Simulation summary

compound  space group  case  method  remark  result
MgMn2O8  -  W dopant on a Mn site in a sheet, 1-in-6 replacement  HSE  doubtful  ionization energy 9.09 eV
(1 1 0) Ti4FePd3 surface  P4/mmm, No. 123  6.0 Å thin film  HSE12s  -  vacuum work function 4.07 eV
CsRbMgCrH6  P3m1  -  r²SCAN  -  isotropic aggregate VS 2.019 km/s; Debye temperature from elastic wave velocities 260.3 K
ZnBi2F12  -  O dopant on a F site (site 2 of 6) in a sheet, 8.33% O substitution  HLE16  doubtful  EA 10.12 eV
ZnIn2  Fm-3m  neutral O interstitial, 24-atom cell  r2SCAN+rVV10  doubtful  DOS within ~0.4 eV of EF 0.310 states/eV per atom
(1 0 1) Rh3Ni4 surface  I4/mmm, No. 139  7.8 Å thin film  LDA  -  magnetization M 0.55 Bohr magnetons per atom
(11-20) Ca2AuO2Br surface  R-3m, No. 166  5.7 Å thin film  r²SCAN  -  EA 1.83 eV
HfPt3S8  C2/m, No. 12  -  rVV10  -  lowest ω_opt(Γ) (< 0 if imaginary) -66.55 cm^-1
(1 0 1) CoCuSn4 surface  P4/mmm, No. 123  3.6 Å thin film  GGA-PBEsol  -  magnetization M 0.12 Bohr magnetons per atom
ordered PbS0.8Te0.2  Immm, No. 71  neutral Pb vacancy (site 1 of 3), 30-atom cell, chemical potentials of the pure elements  r²SCAN  -  E_f 2.14 eV
LaNiBi  P63/mmc  -  HSEsol  -  DOS within ~0.4 eV of EF 0.335 states/eV per atom
Y5BSe4  I4/m, No. 87  neutral B vacancy, calculated in a cell of 40 atoms  optB88-vdW  -  DOS within ~0.4 eV of EF 0.377 states/eV per atom